When ZrBaTeO6 in P312, No. 149 (temperature: 300) is calculated with Boltzmann equation in PET-OMAD (on a structure that the potential relaxed and DFT didn't), the mean LTC at 300 K (phonon Boltzmann equation, machine-learned force field) is 3.10 W/m·K, the highest principal lattice thermal conductivity at 300 K from the Peierls–Boltzmann equation with a machine-learned force field is 3.60 W/m·K, the min. principal κL (300 K, BTE, MLIP) is 2.10 W/m·K, the max-to-min anisotropy ratio of the phonon thermal conductivity at 300 K from BTE calculations with a machine-learned force field is 1.72, the orientation-averaged phonon thermal conductivity at 300 K excluding phonon-isotope scattering (BTE with MLIP force constants) is 3.10 W/m·K and the MLIP-predicted mean relative line width of the phonon modes at 300 K from the Peierls-Boltzmann equation is 1.8 %.
We ran Boltzmann equation in PET-MAD, on a structure that the potential relaxed and DFT didn't on Rh2PtSrO6 in C2/m, No. 12 (temperature: 300) and found that its mean LTC at 300 K (phonon Boltzmann equation, machine-learned force field) is 17.51 W/m·K, its highest principal lattice thermal conductivity at 300 K from the Peierls–Boltzmann equation with a machine-learned force field is 26.83 W/m·K, its min. principal κL (300 K, BTE, MLIP) is 4.33 W/m·K, its max-to-min anisotropy ratio of the phonon thermal conductivity at 300 K from BTE calculations with a machine-learned force field is 6.19, its orientation-averaged phonon thermal conductivity at 300 K excluding phonon-isotope scattering (BTE with MLIP force constants) is 17.60 W/m·K and its MLIP-predicted mean relative line width of the phonon modes at 300 K from the Peierls-Boltzmann equation is 0.6 %.
We ran Boltzmann equation in PET-MAD (on a structure that the potential relaxed and DFT didn't) on ZnYAsO in P4/nmm, No. 129 (temperature: 300) and found that its mean LTC at 300 K (phonon Boltzmann equation, machine-learned force field) is 4.60 W/m·K, its orientation-averaged phonon thermal conductivity at 300 K excluding phonon-isotope scattering (BTE with MLIP force constants) is 4.60 W/m·K, its MLIP-predicted mean relative line width of the phonon modes at 300 K from the Peierls-Boltzmann equation is 3.0 % and its phonon mean free path at which the normalized cumulative κL reaches 0.5 (BTE with an MLFF, T = 300 K) is 11.2 nm.
We ran Boltzmann equation in PET-MAD, on a structure that the potential relaxed and DFT didn't on Pd3Rb2S4 in Fddd, No. 70 (temperature: 300) and found that its mean LTC at 300 K (phonon Boltzmann equation, machine-learned force field) is 1.51 W/m·K, its highest principal lattice thermal conductivity at 300 K from the Peierls–Boltzmann equation with a machine-learned force field is 2.10 W/m·K, its min. principal κL (300 K, BTE, MLIP) is 0.34 W/m·K, its max-to-min anisotropy ratio of the phonon thermal conductivity at 300 K from BTE calculations with a machine-learned force field is 6.23, its orientation-averaged phonon thermal conductivity at 300 K excluding phonon-isotope scattering (BTE with MLIP force constants) is 1.56 W/m·K and its MLIP-predicted mean relative line width of the phonon modes at 300 K from the Peierls-Boltzmann equation is 2.0 %.
When delta-TaON (temperature: 300) is calculated with Boltzmann equation in PET-MAD, on a structure that the potential relaxed and DFT didn't, the mean LTC at 300 K (phonon Boltzmann equation, machine-learned force field) is 8.02 W/m·K, the highest principal lattice thermal conductivity at 300 K from the Peierls–Boltzmann equation with a machine-learned force field is 10.48 W/m·K, the min. principal κL (300 K, BTE, MLIP) is 3.10 W/m·K, the max-to-min anisotropy ratio of the phonon thermal conductivity at 300 K from BTE calculations with a machine-learned force field is 3.38, the orientation-averaged phonon thermal conductivity at 300 K excluding phonon-isotope scattering (BTE with MLIP force constants) is 8.02 W/m·K and the MLIP-predicted mean relative line width of the phonon modes at 300 K from the Peierls-Boltzmann equation is 3.5 %.
We ran Boltzmann equation in PET-MAD, on a structure that the potential relaxed and DFT didn't on LuNaGe in F-43m, No. 216 (temperature: 300, grain: 50) and found that its mean LTC at 300 K (phonon Boltzmann equation, machine-learned force field) is 15.23 W/m·K, its highest principal lattice thermal conductivity at 300 K from the Peierls–Boltzmann equation with a machine-learned force field is 15.23 W/m·K, its min. principal κL (300 K, BTE, MLIP) is 15.23 W/m·K, its max-to-min anisotropy ratio of the phonon thermal conductivity at 300 K from BTE calculations with a machine-learned force field is 1.00, its orientation-averaged phonon thermal conductivity at 300 K excluding phonon-isotope scattering (BTE with MLIP force constants) is 15.39 W/m·K and its MLIP-predicted mean relative line width of the phonon modes at 300 K from the Peierls-Boltzmann equation is 1.9 %.
We ran Boltzmann equation in PET-MAD (on a structure that the potential relaxed and DFT didn't) on AlLiSi4 in I41/a, No. 88 (temperature: 300) and found that its mean LTC at 300 K (phonon Boltzmann equation, machine-learned force field) is 19.90 W/m·K, its highest principal lattice thermal conductivity at 300 K from the Peierls–Boltzmann equation with a machine-learned force field is 20.50 W/m·K, its min. principal κL (300 K, BTE, MLIP) is 18.7 W/m·K, its max-to-min anisotropy ratio of the phonon thermal conductivity at 300 K from BTE calculations with a machine-learned force field is 1.10, its orientation-averaged phonon thermal conductivity at 300 K excluding phonon-isotope scattering (BTE with MLIP force constants) is 20.20 W/m·K and its MLIP-predicted mean relative line width of the phonon modes at 300 K from the Peierls-Boltzmann equation is 0.7 %.
We ran Boltzmann equation in PET-MAD, on a structure that the potential relaxed and DFT didn't on AuBiAs6P8 in Pnma (temperature: 300) and found that its mean LTC at 300 K (phonon Boltzmann equation, machine-learned force field) is 0.66 W/m·K, its highest principal lattice thermal conductivity at 300 K from the Peierls–Boltzmann equation with a machine-learned force field is 1.72 W/m·K, its min. principal κL (300 K, BTE, MLIP) is 0.13 W/m·K, its max-to-min anisotropy ratio of the phonon thermal conductivity at 300 K from BTE calculations with a machine-learned force field is 13.63, its orientation-averaged phonon thermal conductivity at 300 K excluding phonon-isotope scattering (BTE with MLIP force constants) is 0.66 W/m·K and its MLIP-predicted mean relative line width of the phonon modes at 300 K from the Peierls-Boltzmann equation is 6.5 %.